First-principles data

Calculations on rock-salt VC [No. 225] (shear strain of +1.12% between the [110] and [001] directions) with TASK yield a DOS within ~0.2 eV of EF of 0.503 states/eV per atom and a mean magnitude of the group velocity on the Fermi surface of 5.212 10⁵ m/s. With mBEEF, we obtain for tetragonal Ag5MgSr [No. 119] (-0.75% [001] uniaxial strain) a DOS within ~0.2 eV of EF of 0.363 states/eV per atom. Calculations on tetragonal Al2Ag2La [No. 139] (+2% [110] uniaxial strain) with DFT-r2SCAN yield a DOS within ~0.2 eV of EF of 0.538 states/eV per atom, an E(ε) − E(0) of 1.717 meV per atom and a σ (uniaxial, tension positive) of 1.281 GPa. With optB88-vdW, we obtain for Hf5C2Ge2Sn [R3m] a DOS within ~0.2 eV of EF of 0.507 states/eV per atom. Calculations on tetragonal Zn2Cu4Ca [No. 139] with r2SCAN+SOC yield a DOS within ~0.2 eV of EF of 0.336 states/eV per atom. With vdW-DF, we obtain for Ti3Ir [Cmcm] a DOS within ~0.2 eV of EF of 1.006 states/eV per atom. With TM, we obtain for NbRh2Pt [P4/mmm] a DOS within ~0.2 eV of EF of 0.665 states/eV per atom and a mean magnitude of the group velocity on the Fermi surface of 3.708 10⁵ m/s. Calculations on tetragonal Pd2Si [No. 139] with DFT-PBEsol yield a DOS within ~0.2 eV of EF of 0.329 states/eV per atom, a mean magnitude of the group velocity on the Fermi surface of 8.289 10⁵ m/s, a G_VRH of 55.79 GPa, an aggregate Young's modulus Y (VRH) of 152.4 GPa, a Poisson's ratio (Voigt–Reuss–Hill average) of 0.365 and a polycrystalline longitudinal sound velocity of 5.216 km s⁻¹. Calculations on tetragonal AgBaO2 [No. 123] with DFT-PBEsol yield a DOS within ~0.2 eV of EF of 0.170 states/eV per atom, a mean magnitude of the group velocity on the Fermi surface of 7.742 10⁵ m/s, a direction-averaged Drude plasma frequency of 4.276 eV, an unscreened plasma energy in the basal plane of 5.227 eV, a Drude plasma frequency for light polarized along c of 0.447 eV and a (ρλ)_avg over directions of 23.48 10⁻¹⁶ Ω m². Calculations on cubic FeNb3 [No. 225] with mBEEF (remark: doubtful: a missing or small moment may come from starting with too little spin, or none) yield a DOS within ~0.2 eV of EF of 0.780 states/eV per atom and a mean magnitude of the group velocity on the Fermi surface of 3.905 10⁵ m/s. Calculations on cubic In4Pt [No. 221] (at the lattice parameters of CoIn4) with HSEsol yield a DOS within ~0.2 eV of EF of 0.345 states/eV per atom. Calculations on BaCuAlSi2 [I-4m2] with DFT (LDA) yield a DOS within ~0.2 eV of EF of 0.230 states/eV per atom. Calculations on MnP-type PtGe (+1.5% equibiaxial strain in (001)) with DFT-r2SCAN yield a DOS within ~0.2 eV of EF of 0.227 states/eV per atom, an E(ε) − E(0) of 5.120 meV per atom and an average in-plane stress (σxx + σyy)/2 (tensile > 0) of 3.377 GPa. With rev-vdW-DF2, we obtain for beta-MoB [No. 63] (+1.6% equibiaxial strain in (001)) a DOS within ~0.2 eV of EF of 0.496 states/eV per atom, a mean magnitude of the group velocity on the Fermi surface of 5.558 10⁵ m/s, an E(ε) − E(0) of 9.229 meV per atom and an average in-plane stress (σxx + σyy)/2 (tensile > 0) of 8.898 GPa. Calculations on tetragonal IrLaCa2Sr [No. 123] with vdW-DF yield a DOS within ~0.2 eV of EF of 0.682 states/eV per atom. Calculations on hexagonal Rh3Sc [No. 194] with DFT (LDA) yield a DOS within ~0.2 eV of EF of 0.824 states/eV per atom. With mBEEF, we obtain for Hf2ZrSe4Te2 [P3m1] (at 1 GPa) a DOS within ~0.2 eV of EF of 0.161 states/eV per atom. Calculations on rhombohedral In4Au2Ni [No. 166] with r2SCAN+rVV10 yield a DOS within ~0.2 eV of EF of 0.392 states/eV per atom. With HISS, we obtain for tetragonal RhZr2Mg [No. 99] (under an applied pressure of 3 GPa) a DOS within ~0.2 eV of EF of 0.368 states/eV per atom and a mean magnitude of the group velocity on the Fermi surface of 4.902 10⁵ m/s. Calculations on tetragonal Pt2ZrMgSr [No. 119] with BEEF-vdW yield a DOS within ~0.2 eV of EF of 0.758 states/eV per atom. Calculations on tetragonal RhAu3Hf2 [No. 99] with DFT-r2SCAN yield a DOS within ~0.2 eV of EF of 0.423 states/eV per atom, a direction-averaged Drude plasma frequency of 3.381 eV, an unscreened plasma energy in the basal plane of 3.900 eV, a Drude plasma frequency for light polarized along c of 1.966 eV, a (ρλ)_avg over directions of 19.76 10⁻¹⁶ Ω m² and a ρλ figure of merit for basal-plane transport of 15.23 10⁻¹⁶ Ω m². Calculations on hexagonal ZnHf2N [No. 194] with AM05 yield a DOS within ~0.2 eV of EF of 0.385 states/eV per atom. Calculations on orthorhombic AlZn2PdBa [No. 44] (under an applied pressure of 2 GPa) with r2SCAN+SOC yield a DOS within ~0.2 eV of EF of 0.460 states/eV per atom. Experiment gives unstrained MnPd (P4/mmm) an ordered moment of 4.4 μB (for Mn, neutron diffraction). With HISS, we obtain for B2 MnPd [Pm-3m] (-2% biaxial strain in the (110) plane) (remark: not the ground state) a DOS within ~0.2 eV of EF of 0.294 states/eV per atom, a DOS spin polarization near EF of -10.72 %, a largest on-site spin moment of 4.524 μ_B and an average in-plane stress (σxx + σyy)/2 (tensile > 0) of -3.820 GPa. With rMS-RPBEl, we obtain for MgNbIrNi [F-43m] a DOS within ~0.2 eV of EF of 0.774 states/eV per atom and a mean magnitude of the group velocity on the Fermi surface of 3.348 10⁵ m/s. Calculations on tetragonal NiB [No. 141] with DFT-PBEsol yield a DOS within ~0.2 eV of EF of 0.576 states/eV per atom. Calculations on tetragonal Ti4CN3 [No. 139] with r2SCAN+rVV10+SOC yield a DOS within ~0.2 eV of EF of 0.320 states/eV per atom. Calculations on D019 Ir3Mo with OFR2 (remark: doubtful) yield a DOS within ~0.2 eV of EF of 0.686 states/eV per atom. With DFT-r2SCAN, we obtain for orthorhombic Al3TaTi2 [No. 65] a DOS within ~0.2 eV of EF of 0.599 states/eV per atom. Calculations on Zr2InN [R-3m] with DFT-PBEsol yield a DOS within ~0.2 eV of EF of 0.433 states/eV per atom and a mean magnitude of the group velocity on the Fermi surface of 3.791 10⁵ m/s. Calculations on TiNbZn2 [P4/mmm] (+1% uniaxial strain along [100]) with WC yield a DOS within ~0.2 eV of EF of 0.692 states/eV per atom and a mean magnitude of the group velocity on the Fermi surface of 3.740 10⁵ m/s. Calculations on orthorhombic TiHf3CN3 [No. 38] with DFT-HSE06 yield a DOS within ~0.2 eV of EF of 0.264 states/eV per atom.